Q: What does r2SCAN+rVV10 give for the reaction Si-C + HCl → Si-Cl + H-C of one molecule with one Si-C bond in amorphous SiOCN with 11% H (modelled as Si40O40N18C10H14) (at one 2.02 Å bond picked as typical, with the attacked Si bonded to 2 O and 2 C, and the leaving C to 4 Si at angles of 100°, 110° and 122° to the bond) (remark: not checked against measurements; the glass is a bond-switching model)?
A: The ΔE(free molecule + empty glass → pre-reaction complex) is -0.43 eV.

Q: What does r2SCAN+rVV10 give for the reaction Nb-O + CH3OH → Nb-OCH3 + H-O of one molecule with one Nb-O bond in amorphous Nb2O5 (at one 2.15 Å bond picked as typical, with the attacked Nb bonded to 6 O, and the leaving O to 3 Nb at angles of 118° and 131° to the bond) (remark: not checked against measurements; a learned potential made the glass; other bonds change too; the search is unsure in glasses with a metal)?
A: The ΔE(free molecule + empty glass → pre-reaction complex) is 0.25 eV.

Q: What does r2SCAN on r2SCAN+rVV10 geometries give for the reaction Si-O + NH3 → Si-NH2 + H-O of one molecule with one Si-O bond in Zn2SiO4 in the amorphous state (one scissile bond of 1.65 Å chosen for a low-energy product, 4 O around the attacked Si, 1 Si and 2 Zn around the leaving O at 119° and 123° to the scissile bond) (remark: not checked against measurements; a learned potential made the glass; other bonds change too; the search is unsure in glasses with a metal)?
A: The ΔE(free molecule + empty glass → pre-reaction complex) is 1.59 eV.

Task: estimate the rev-vdW-DF2 on r2SCAN+rVV10 geometries result for the reaction Ge-Ge + H2S → Ge-SH + H-Ge of one molecule with one Ge-Ge bond in GeSe in the amorphous state (at one 2.5 Å bond picked for a low product and as typical, with the attacked Ge bonded to 3 Se and 1 Ge, and the leaving Ge to 4 Ge at angles of 82°, 107° and 112° to the bond) (remark: not checked against measurements; a learned potential made the glass).
Answer: ΔE(free molecule + empty glass → pre-reaction complex) 0.83 eV